pristine copper (111) substrate, Si atom (in C3H7Cl2Si; bonded to C and 2 Cl, and to 2 Cu of the surface) of reacted Si(nPr)Cl3 (split into C3H7Cl2Si (on Cu) and Cl (on Cu)), coverage 1.14 per nm² / RPBE ΔSCF on r2SCAN+rVV10 geometries (remark: not checked against measurements; other products may be lower) / core-level Si 2p3/2 binding-energy shift (relative to Si bonded to C and 3 Cl in gaseous Si(nPr)Cl3, after adding the adsorbate-free surface's work function): -3.19 eV
an extra Ga atom in hydrogenated amorphous silicon carbonitride (SiCN:H) with 39% H, charge +3, Fermi level at mid-gap, mean over cells' lowest sites / PBEsol on r2SCAN geometries (remark: not checked against measurements; the glass is a bond-switching model; the glass settled further in some cells) / heat of solution relative to bulk Ga: 5.85 eV / solution energy relative to a free Ga atom: 2.79 eV
4H-SiC (space group P63mc), vacancy of C next to interstitial H, 4H polytype, charge -1, C1 symmetry, atom: the defect's H, with 2 Si as neighbours / r²SCAN / Einstein frequency along the stiffest axis (all other atoms fixed): 1651 cm^-1 / single-atom vibrational frequency along the axis of intermediate stiffness with all other atoms frozen: 1013 cm^-1 / Einstein wavenumber along the softest principal axis (all other atoms fixed): 838 cm^-1
aqueous equilibrium [Au(H2O)2]⁺ + S2O3²⁻ ⇌ [Au(S2O3)(H2O)]⁻ + H2O, ligand, in any protonation state: thiosulfate / LC-ωPBE-D3(BJ)/SMD//B3LYP-D4 with no outer waters (remark: the same calculation in ωB97M-V/SMD missed its lab check; the method's mean absolute error on like measurements is 8.8 log units) / binding constant expressed as log10 K at 25 °C: 26.1